According to DFT-r2SCAN, tetragonal Rh2LaSi2N(100) [I4/mmm] (thickness t = 4.0 Å) has a γ_surf of 1.7 J/m².
According to DFT-r2SCAN, the Lu_Sc defect (site 1 of 3) in tetragonal Sc5RuAu4 intermetallic [P4/mmm] (with 5% lutetium) has a unit-cell parameter a of 3.341 Å, a c-axis lattice parameter of 16.86 Å, an average nearest-neighbor distance at the 8-coordinate dopant site of 2.980 Å and a relative change in volume per atom of 0.488 %.
At the DFT-r2SCAN level, the (001) facet of tetragonal Ti8Nb intermetallic [I4/mmm] (thickness t = 6.0 Å) shows a workfunction of 3.9 eV.
At the DFT-PBEsol level, the Nb_Si defect in orthorhombic BeSiN2 [Pna21] (sublattice concentration 1/8) shows a net magnetic moment of the simulation cell (spin only) of 1 μ_B.
At the DFT-PBEsol level, the (100) surface of InAl8 [I4/mmm] (4.4 Å film) shows a γ_surf of 1.1 J/m².
At the SevenNet-0 (machine-learned potential) level, orthorhombic Hf3MnN (hafnium manganese nitride) [Cmcm] (remark: doubtful: it relaxed to a cell whose proportions differ from the given one's by over 8%) shows a cell volume per atom of 16 A^3/atom.
According to DFT-PBEsol, the Zn_Te^{×} defect (site 5 of 5) in trigonal Zn4Mg2SeTe5 [P3m1] (36 atoms/cell) (remark: doubtful: the moment doesn't fit the electron count, so bands are partly filled on this k-mesh) has a net magnetic moment of the simulation cell (spin only) of 1.127 μ_B and a max. atomic spin moment ms of 0.132 μ_B.
At the DFT-PBEsol level, VIrRh4 [Cmmm] shows a bulk modulus B0 of 300 GPa.